Formula  Case  Method  Remark  Electric quadrupole coupling constant C_Q of the O-17 nucleus [MHz]
amorphous InGaZnO4 (a-InGaZnO4)  O atom (bonded to 2 In and 2 Ga; 3.05 Å from the defect) at interstitial H (charge -1; as H on metal; nearest metals Ga at 1.6 Å, Zn at 2.9 Å, Ga at 3.2 Å, In at 3.2 Å and Ga at 3.3 Å)  HSE06 on r2SCAN geometries  such values missed their lab check; a learned potential made the glass; usually not the lowest form at this charge  -1.75